PBEsol on HSE06 geometries predicts that C on O's site next to C on O's site in HfO2 (Pca21) (charge +1, spin 1/2, on the O site with 4 Hf at a mean 2.18 Å and the O site with 4 Hf at a mean 2.18 Å, about C1 symmetry, nucleus: Hf with 6 O at 1.97 to 2.48 Å and 2 C at 2.27 to 2.29 Å, 2.27 Å from the atom with the most spin) (remark: hardly checked against measurements for such a metal; the electron may be partly the host's own; the orbital term is left out, and may be large; the isotropic part lacks core polarization) has an isotropic component of the ¹⁷⁷Hf hyperfine tensor of -9.96 MHz and a ¹⁷⁷Hf anisotropic hyperfine parameter b (A∥ = a + 2b) of 5.57 MHz.